First-principles data

ordered Ga0.5Al0.5N (space group Pna21, no. 33) was studied in HSE06, where its computed direct gap Eg^dir equals 4.39 eV.
K2TeOF4 (space group Cmcm, no. 63) was studied in HSE06, where its computed bandgap equals 6.41 eV.
Within r2SCAN+U, Mg3Fe8Cr(SO4)8F8 (space group P-1, no. 2) is found to have a theoretical density of 3.37 g/cm³.
The (201) surface of Nb35WN18 (space group Cm) was studied in r2SCAN, where its surface energy per unit area equals 2.78 J m-2.